Formula; System; Theory; Remark; ¹⁷O QCC (C_Q) [MHz]
InGaZnO4 quenched into the amorphous state at 3 K ps⁻¹; "O atom (bonded to 1 In, 1 Ga and 1 Zn; to 1 In, 2 Ga and 1 Zn without the defect; 1.85 Å from the defect) at interstitial H (charge +1; as a hydroxyl; nearest metals Ga at 2.3 Å, Ga at 2.7 Å, In at 2.8 Å, Zn at 2.9 Å and In at 3.0 Å)"; LAK on r²SCAN geometries; "such values missed their lab check; a learned potential made the glass; includes a lasting rearrangement of the glass"; -2.82